Computed values

ZnO [F-43m], +1.12% shear strain between [110] and [001] by DFT (PBEsol) → median ħω of optical transitions 4.826 eV, E(ε) − E(0) 0.312 meV per atom, σ_shear 0.716 GPa
Al2Te2S3 [C2/m] by r2SCANh → calculated lowest direct bandgap 1.576 eV
TiRh3 [Pm-3m], +5.4% shear strain between [110] and [001] by BLYP → near-Fermi-level density of states (DOS, window half-width ≈ 0.2 eV) 0.938 states/eV per atom, average Fermi velocity 4.017 10⁵ m/s
LiFeBr2I2 [C2], +1.5% biaxial strain in the (001) plane by DFT (PBEsol) → magnetization M 0.00 μ_B/atom
LaY2Al3O9 [Cm] by evGW@r2SCAN → calculated Eg 4.79 eV
CuBS2 [P21], -0.75% uniaxial strain along [001] by v2-sregTM → CBM effective mass 0.94 m_0
CsTlMnCl4Br2 [I-4m2] by DFT (PBEsol) → max. atomic spin moment ms 2.810 μ_B
RbNbBr3 [P63/mmc] by DFT (PBEsol) (remark: doubtful: a missing or small moment may come from starting with too little spin, or none) → near-Fermi-level density of states (DOS, window half-width ≈ 0.2 eV) 0.128 states/eV per atom
AgInTeS [I212121], +1% uniaxial strain along [100] by DFT (r2SCAN) → E(ε) − E(0) 0.186 meV per atom, longitudinal stress in uniaxial tension (+) or compression (−) 0.222 GPa
Ti5Pt3 [P-4m2] by hybrid DFT (HSE06) (remark: doubtful: it includes the strain energy of another functional's geometry) → formation energy -0.91 eV atom⁻¹
K2CaBr4 [I4/mmm] by DFT (r2SCAN) → orientationally averaged effective hole mass (harmonic average) 1.907 m_0
SrNiO3 [P63mc], -1.5% biaxial strain in the (11-20) plane by PET-OMat-S (machine-learned potential) → cell volume per atom 12.1 Å3/atom